First-principles data

Calculations on I₅KNa₄ (100) [Immm, No. 71] (slab thickness = 4.6 Å) with r2SCAN meta-GGA yield an electron affinity of 1.8 eV.
With DFT-LDA, we obtain for the (100) surface of Ag2SnS2Se [Cmc21] (18.3 Å film) an electron affinity of 5.0 eV.
With TASK, we obtain for the (110) surface of Ba2SeTe [P4/mmm] (10.1 Å film) an electron affinity of 1.1 eV.
With HSE06@PBE, we obtain for a sheet of SnZnSSe [R3m] (1 layer) (remark: doubtful) an electron affinity of 3.7 eV.
Calculations on CdO₆SnW (100) [P4₂nm, No. 102] (slab thickness = 9.7 Å) with DFT-LDA yield an electron affinity of 5.6 eV.
Calculations on Ga₅P₂Sb₃ (100) [Imm2, No. 44] (slab thickness = 4.1 Å) with HSE06 hybrid DFT yield an electron affinity of 3.5 eV.
With r2SCAN+D3(BJ)-ATM, we obtain for an isolated sheet of BrIO₂Y₂ [P4mm, No. 99] (2 ML) an electron affinity of 2.6 eV.
Calculations on AgCaLaTe₃ (010) [P2₁/m, No. 11] (slab thickness = 8.7 Å) with GGA-PBEsol yield an electron affinity of 3.7 eV.
With vdW-DF-cx, we obtain for yttrium lithium fluoride (001) [I4₁/a, No. 88] (slab thickness = 10.7 Å) an electron affinity of 1.4 eV.
Calculations on Cl₂H₃Rb₅ (010) [C2/m, No. 12] (slab thickness = 8.7 Å) with r2SCAN+D4 (remark: doubtful: the cells may differ in a second way, such as a distortion that only some of them made, so their differences needn't come from the stated change) yield an electron affinity of 0.4 eV.
With HLE16, we obtain for the (11-20) surface of InAlAs2 [P3m1] (16.6 Å film) an electron affinity of 4.8 eV.
Calculations on Ba₂H₆Os (111) [Fm3̄m, No. 225] (slab thickness = 13.8 Å) with HSE06 hybrid DFT yield an electron affinity of 0.8 eV.
With HSE12s, we obtain for an isolated sheet of uranyl metaborate [C2/c, No. 15] (1 ML) an electron affinity of 4.0 eV.
With GGA-PBEsol, we obtain for an isolated sheet of tungsten telluride an electron affinity of 3.5 eV.
Calculations on lead(IV) oxide (001) [Pnma, No. 62] (slab thickness = 5.6 Å) with BEEF-vdW yield an electron affinity of 7.4 eV.
Calculations on an isolated sheet of Pt₂SSe₃ [P2₁/m, No. 11] (2 ML) with r2SCAN+SOC yield an electron affinity of 4.6 eV.